We ran GGA-PBEsol on Al3InN4 (space group C2/m) (remark: doubtful: it includes the strain energy of another functional's geometry) and found that its formation enthalpy is -0.8 eV/atom.
When TaNbV2O10 (space group Pm) is calculated with r²SCAN (remark: doubtful: it includes the strain energy of another functional's geometry), the formation enthalpy is -2.7 eV/atom.
When K2FeF5 (space group C2/m) is calculated with PBE+U, the formation enthalpy is -2.9 eV/atom.
We ran DFT-LDA on As2Sb2S3Te3 (space group C2/m) (remark: doubtful: it includes the strain energy of another functional's geometry) and found that its formation enthalpy is -0.1 eV/atom.
We ran PET-OMat-S (machine-learned potential) on PbGeSi10 (space group Cm) and found that its formation enthalpy is 0.1 eV/atom.
We ran SevenNet-0 (machine-learned potential) on KTlSnF6 (space group P3m1) and found that its formation enthalpy is -2.5 eV/atom.
When Li2Cu (space group R3m) is calculated with PET-OMAD-S (machine-learned potential), the formation enthalpy is 0.1 eV/atom.
When Nb2S3Se (space group R3m) is calculated with PBE+D3(BJ), the formation enthalpy is -1.1 eV/atom.
We ran r²SCAN on LuScB2S6 (space group R-3) and found that its formation enthalpy is -1.3 eV/atom.
When Pb2SSe (space group R-3m) is calculated with GGA-PBEsol, the formation enthalpy is -0.5 eV/atom.
When ScGaN2 (space group P4/mmm) is calculated with GGA-PBEsol, the formation enthalpy is -1.1 eV/atom.
We ran DFT-LDA on Ru2Rh (space group C2/c) and found that its formation enthalpy is 0.0 eV/atom.
We ran MACE-MPA-0 (machine-learned potential) on W2MoN3 (space group P-6m2) and found that its formation enthalpy is -0.3 eV/atom.
We ran GGA-PBEsol on TiCd2 (space group P6_3/mmc) (remark: doubtful: it includes the strain energy of another functional's geometry) and found that its formation enthalpy is 0.1 eV/atom.
We ran r²SCAN on Ta3Co3Ge2Si (space group P-6) and found that its formation enthalpy is -0.4 eV/atom.
We ran MACE-MPA-0+D3(BJ) (machine-learned potential) on La2GeCl2 (space group R-3m) and found that its formation enthalpy is -1.8 eV/atom.
We ran rVV10 on In2Ge2O5 (space group P-3m1) and found that its formation enthalpy is -1.2 eV/atom.
When HfTiIr2Si4 (space group Pm) is calculated with optB88-vdW (remark: doubtful: it includes the strain energy of another functional's geometry), the formation enthalpy is -0.4 eV/atom.
We ran PW91 on SnIBr (space group P4/nmm) (remark: doubtful: it includes the strain energy of another functional's geometry) and found that its formation enthalpy is -0.7 eV/atom.
We ran SevenNet-l3i5 (machine-learned potential) on BeSrF4 (space group Pmmn) (remark: doubtful: it includes the strain energy of another functional's geometry) and found that its formation enthalpy is -3.6 eV/atom.
When Sc3Ta2N3O4 (space group I-4m2) is calculated with GGA-PBE (remark: doubtful: it includes the strain energy of another functional's geometry), the formation enthalpy is -2.1 eV/atom.
We ran revPBE+D3 on BiSb3Se6 (space group R3m) and found that its formation enthalpy is -0.3 eV/atom.
When Pb2AsVO6 (space group P4/mmm) is calculated with r²SCAN (remark: doubtful: it includes the strain energy of another functional's geometry), the formation enthalpy is -1.6 eV/atom.
When YInAl2O6 (space group R32) is calculated with MACE-MPA-0 (machine-learned potential), the formation enthalpy is -2.9 eV/atom.
When Sr3ReH7 (space group P63/mmc) is calculated with rVV10 (remark: doubtful: it includes the strain energy of another functional's geometry), the formation enthalpy is -0.5 eV/atom.
We ran SevenNet-0+D3(BJ) (machine-learned potential) on CaIrO3-type Ga2O3 (space group Cmcm) and found that its formation enthalpy is -1.7 eV/atom. Experimentally, Ga2O3 (monoclinic, C2/m) has a formation enthalpy of -1089.1 kJ/mol, or -2.2576 eV/atom (298 K).
We ran GGA-PBE on NdNiP (space group P6_3/mmc) and found that its formation enthalpy is -1.2 eV/atom.
When La2Ag4InGa (space group R-3m) is calculated with r2SCAN+D3(BJ) (remark: doubtful: it includes the strain energy of another functional's geometry), the formation enthalpy is -0.3 eV/atom.
When MoVW2Se8 (space group P2/m) is calculated with GGA-PBEsol (remark: doubtful: it includes the strain energy of another functional's geometry), the formation enthalpy is -0.5 eV/atom.
We ran rVV10 on GeSi2O6 (space group C2) and found that its formation enthalpy is -2.5 eV/atom.
When HfTiSi2 (space group Cmmm) is calculated with GGA-PBE (remark: doubtful: it includes the strain energy of another functional's geometry), the formation enthalpy is -0.5 eV/atom.
When a nanosheet of YGe2SbS5 is calculated with PET-MAD-S 1.6 (machine-learned potential), the formation enthalpy is -0.8 eV/atom.